Simulation summary

hydroxylated monoclinic HfO2(-111), with 2.3 terminal OH and 2.3 bridging OH per nm², then modified (OH replaced by Br: 3.1 per nm²), recoil ejection of Br from the surface, kick along the outward normal to the Br atom, which has 2 Br-Hf bonds to the surface and lies 0.29 Å below the highest atom, 1.31 nm² cell at 0 K
functional: r2SCAN molecular dynamics
remark: not checked against measurements; it probably comes clear as an ion, and the cost of making it neutral is counted
estimated residual outward kinetic energy of Br after escape, for a recoil energy of 6.028 eV: 0.01 eV